Crystal & Symmetry & Method & Result \\
\hline
Ag3 Ga1 Mg6 & No. 11 & DFT (r2SCAN) & number of 4d electrons per silver atom in filled states 9.9; mean energy of the filled silver 4d states measured from the Fermi level -5.47 eV; number of 4s electrons per gallium atom in filled states 1.7; mean energy of the filled gallium 4s states measured from the Fermi level -6.16 eV; number of 4p electrons per gallium atom in filled states 3.5; mean energy of the filled gallium 4p states measured from the Fermi level -2.65 eV \\
La6 S14 Ti3 & No. 143 & r²SCAN shifted to the HSE06 gap & static index of refraction (electronic only) 2.79; electronic dielectric constant 7.77; n at 589 nm 2.59; long-wavelength Δn 0.137; 589 nm birefringence 0.175; photon energy at which the direct absorption coefficient reaches 1 μm⁻¹ 1.10 eV \\
B4 Mo1 Tb1 & No. 55 & DFT (r2SCAN) & bulk modulus B 222 GPa \\
Ag1 B1 Se2 & No. 4 & hybrid DFT (HSE06) & calculated band gap Eg 1.7 eV \\
Au3 Sr5 & No. 140 & DFT (r2SCAN) & heat of formation -0.6 eV per atom \\
In3 Pd12 W1 & No. 123 & DFT (r2SCAN) & colour parameter L* 83; a* 3; b* 1; CIE 1976 a,b chroma 3 \\
Ga1 La4 Se2 Te1 & No. 10 & r²SCAN+rVV10 & elastic constant C44 51.3 GPa; elastic constant C55 51.3 GPa; elastic constant C66 36.0 GPa; elastic constant C15 -21.7 GPa; elastic constant C25 25.3 GPa; elastic constant C35 1.9 GPa \\
Fe1 Mo1 V2 & No. 123 & DFT (r2SCAN) & absorptive part of the interband relative permittivity at 0.5 eV 43; absorptive part of the interband relative permittivity at 0.75 eV 41; absorptive part of the interband relative permittivity at 1 eV 41; absorptive part of the interband relative permittivity at 1.25 eV 34; absorptive part of the interband relative permittivity at 1.5 eV 32; absorptive part of the interband relative permittivity at 2 eV 30 \\